Calculated properties

Task: estimate the r2SCAN+rVV10 result for the reaction Ru(cymene)(chd) → Ru(chd)* + cymene* (Ru(cymene)(chd) = (1,3-cyclohexadiene)(p-cymene)ruthenium) at a full inhibitor layer of bis(dimethylamino)dimethylsilane (bound by SiMe2(NMe2)2 → SiC4H12N* + C2H6N*; 1.1 per nm²) on bare (100) face of TiN (1.78 nm² of surface per supercell) (remark: not checked against measurements; from a constrained structure, not a true saddle; its electronic state is in doubt).
Answer: E_TS relative to the separated reactants 4.18 eV and surface reaction barrier starting from the adsorbed state 5.03 eV

Task: estimate the optB88-vdW//r2SCAN+rVV10 result for the reaction [C3H5O]* + HfCl4 → Cl* + [C3H5O]HfCl3* at a full inhibitor layer of acetone (bound by acetone → C3H5O* + ½ H2; 4.4 per nm²) on bare Ru(0001) surface (1.57 nm² of surface per supercell) (remark: not checked against measurements; from a constrained structure, not a true saddle; the top may be a constrained point on the way into the layer).
Answer: E_TS relative to the separated reactants -0.40 eV

Q: What does rev-vdW-DF2//r2SCAN+rVV10 give for the reaction O-H* + RuCpEt(CO)2 → O-Ru(C5H5)(CO)2* + C2H6 (RuCpEt(CO)2 = dicarbonyl(cyclopentadienyl)(ethyl)ruthenium) at a full inhibitor layer of bis(dimethylamino)dimethylsilane (bound by SiMe2(NMe2)2 + H* → SiC4H12N* + C2H7N; 2.1 per nm²) on amorphous SiO2 with 4.1 OH per nm² (1.45 nm² cell) (remark: not checked against measurements; a structure isn't fully relaxed; from a constrained structure, not a true saddle; one patch of a glass that a learned potential made; the slab has a lower form)?
A: The E_TS relative to the separated reactants is 3.05 eV, the surface reaction barrier starting from the adsorbed state is 3.77 eV and the transition-state energy difference between the inhibited and uninhibited surfaces (inhibited − uninhibited, each at its best site) is 2.91 eV.

Task: estimate the HSE06-D3(BJ)//r2SCAN+rVV10 result for the reaction O-H* + HfCp(NMe2)3 → O-Hf(C5H5)(NMe2)2* + HNMe2 (HfCp(NMe2)3 = (cyclopentadienyl)tris(dimethylamido)hafnium) at a full inhibitor layer of 1,2,4-triazole (bound by triazole + OH* → C2H2N3* + H2O; 4.2 per nm²), less one molecule per cell, on amorphous HfO2 with 6.7 OH per nm² (1.19 nm² cell) (remark: not checked against measurements; a surface atom is drawn up, over an unknown barrier; from a constrained structure, not a true saddle; one patch of a glass that a learned potential made; the top may be a constrained point on the way into the layer).
Answer: E_TS relative to the separated reactants 0.19 eV and transition-state energy difference between the inhibited and uninhibited surfaces (inhibited − uninhibited, each at its best site) 1.94 eV

Q: What does rev-vdW-DF2//r2SCAN+rVV10 give for the reaction HfCl4 → HfCl3* + Cl* at a full inhibitor layer of acetone (bound by acetone → C3H5O* + ½ H2; 4.7 per nm²) on bare W(110) surface (1.48 nm² of surface per supercell) (remark: not checked against measurements; the top may be a constrained point on the way into the layer)?
A: The E_TS relative to the separated reactants is -0.06 eV and the transition-state energy difference between the inhibited and uninhibited surfaces (inhibited − uninhibited, each at its best site) is 2.56 eV.

Task: estimate the rev-vdW-DF2//r2SCAN+rVV10 result for the reaction Ru(PhEt)(Et-chd) → Ru(Et-chd)* + PhEt* (Ru(PhEt)(Et-chd) = (1-ethyl-1,4-cyclohexadiene)(ethylbenzene)ruthenium) at a full inhibitor layer of butanethiol (bound by BuSH → C4H9S* + ½ H2; 6.1 per nm²) on bare Cu(111) surface (1.48 nm² of surface per supercell) (remark: not checked against measurements; a surface atom is drawn up, over an unknown barrier; its electronic state is in doubt; the top may be a constrained point on the way into the layer).
Answer: E_TS relative to the separated reactants 3.16 eV and transition-state energy difference between the inhibited and uninhibited surfaces (inhibited − uninhibited, each at its best site) 3.19 eV